DFT results

Task: estimate the ωB97M-V//r²SCAN+rVV10 result for the reaction O-In(acac)2* + H2O → O-In(OH)(acac)* + Hacac (co-reactant's ligand exchange; following O-H* + In(acac)3 → O-In(acac)2* + Hacac; the grafted In is bonded to two O of the surface) on a-InGaZnO4 with 6.9 OH/nm² (1.16 nm² cell) (remark: not checked against measurements; one patch of a glass that a learned potential made).
Answer: adsorption energy before reaction (negative if bound) -0.92 eV, reaction energy (from the separated reactants to the separated products) 1.33 eV, reaction energy (from the separated reactants to the separated products, at the best site found) 1.05 eV, reaction energy (from the separated reactants to the adsorbed products, before desorption) 0.06 eV and desorption energy of the gaseous product 1.27 eV

Q: What does r²SCAN on r²SCAN+rVV10 geometries give for a C atom (in CO; bonded to O, and to 3 Rh of the surface) of reacted COS (split into CO (on Rh) and S (on Rh)) on clean Rh(111) (coverage 1.01 per nm²) (remark: other products may be lower)?
A: The Bader charge of C (ground state) is 0.77 e, the Bader charge of C (with the core hole, counting its charge) is 0.07 e and the adsorbate's gain of Bader electrons with the core hole (which overstates the charge transfer) is 1.15.

Q: What does r²SCAN ΔSCF on r²SCAN+rVV10 geometries give for an N atom (bonded to 2 C and Hf) of intact adsorbed Hf(NMe2)4 on bare CoSi2(111) slab whose topmost trilayer is Si–Co–Si (coverage 0.91 per nm²) (remark: its lab check passed, but had no case like this; the hole is probably overscreened in this small cell)?
A: The core-level N 1s binding energy (from the Fermi level, calibrated to one measured line) is 398.16 eV.

Q: What does r²SCAN-D4//ωB97X-D3(BJ) give for the gas-phase dissociative ionization e⁻ + Te(OH)(OEt) → Te(OH) + OEt⁺ (rearranged) + 2 e⁻ (remark: not checked against measurements)?
A: The thermochemical threshold energy at 0 K is 8.61 eV.

Task: estimate the ωB97M-V/SMD//B3LYP-D4 result for aqueous Ge-Te scission with HBr as the etching species (GeH2(OH)-TeGeH3 cluster for GeTe) (3 further explicit waters, etchant at 1 mol/L, its parts already together, direct path with no adduct) (remark: this method missed its lab check).
Answer: Gibbs energy of the reactant complex relative to the separated reactants (25 °C) 12.0 kJ/mol and Gibbs energy of the product complex relative to the separated reactants (25 °C) 43.3 kJ/mol

Q: What does PBE0-D3(BJ) on r²SCAN+rVV10 geometries give for the reaction Si-Si + HF → Si-F + H-Si of one molecule with one Si-Si bond in Si-rich a-SiN:H with 13 at.% H (Si52N56H16 model) (at one 2.33 Å bond picked as typical, with the attacked Si bonded to 3 N and 1 Si, and the leaving Si to 2 N and 2 Si at angles of 102°, 111° and 134° to the bond) (remark: not checked against measurements; the glass is a bond-switching model)?
A: The energy of the molecule beside the bond before it reacts (relative to the free gas and the empty glass) is -0.35 eV.

Q: What does ωB97M-V//ωB97X-D3(BJ) give for the gas-phase silylation Nb((CH3)3CN)(N(CH3)2)3 + SiH4 → Nb((CH3)3CN)(N(CH3)2)2(SiH3) + HN(CH3)2?
A: The Eckart tunneling factor at the highest transition state (100 °C) is 1.2, the Eckart tunneling factor at the highest transition state (200 °C) is 1.1, the Eckart tunneling factor at the highest transition state (300 °C) is 1.1 and the Eckart tunneling factor at the highest transition state (400 °C) is 1.1.

Task: estimate the r²SCAN-D4//ωB97X-D3(BJ) result for electron-impact dissociative attachment of InF2Cl gas forming InF2 and Cl⁻ (remark: not checked against measurements).
Answer: thermochemical threshold energy at 0 K -0.04 eV

Q: What does PBEsol on HSE06 geometries give for B on Si's site next to O on N's site in beta-Si3N4 [P63/m] (charge -1, spin 1/2, on the N site with 3 Si at a mean 1.74 Å, about C1 symmetry, nucleus: Si with 4 N at 1.72 to 1.76 Å, 3.1 Å from the atom with the most spin) (remark: this charge is never the stable one)?
A: The net spin on the atom (in its Voronoi cell) is 0.028 electrons.

Task: estimate the r²SCAN+rVV10//rev-vdW-DF2 result for SiCl adsorbed on the silicon-terminated (112) face of tetragonal MoSi2 already covered with 14.5 oxygen atoms per square nanometer (1.24 nm² cell) (remark: the same calculation in rev-vdW-DF2 missed its lab check on clean surfaces; the surface itself rearranges; the layer rearranges into a higher form than its reference, and a lower one may exist; the layer has a lower arrangement that the search missed; may include a further rebuilding of the surface).
Answer: formation energy (against SiH4(g), HCl(g) and H2(g)) -0.22 eV and change in adsorption energy from the clean surface (positive if weaker) 0.91 eV

Task: estimate the r²SCAN result for a Zn atom (bonded to 4 O; to 3 O without the defect; 2.75 Å from the defect) at an O vacancy (charge +2; the missing O was bonded to 4 Zn; nearest metals Zn at 1.9 Å, Zn at 2.4 Å, Zn at 2.7 Å, Zn at 2.8 Å and Ga at 3.1 Å) in amorphous gallium-zinc oxide (1:5 Ga:Zn) (remark: such values missed their lab check; a learned potential made the glass; includes a lasting rearrangement of the glass).
Answer: quadrupole coupling C_Q of ⁶⁷Zn 35.2 MHz and field-gradient asymmetry η 0.60

Task: estimate the scalar-relativistic ωB97M-V result for a pair of neutral Rb and Tl atoms in vacuum (lowest electronic state found, relative to the separate atoms) (remark: not checked against measurements).
Answer: interaction energy (0.35 Å apart) 10199.9 eV, interaction energy (0.4 Å apart) 7044.6 eV, interaction energy (0.45 Å apart) 4958.0 eV, interaction energy (0.5 Å apart) 3531.8 eV, interaction energy (0.6 Å apart) 1921.5 eV and interaction energy (0.7 Å apart) 1129.5 eV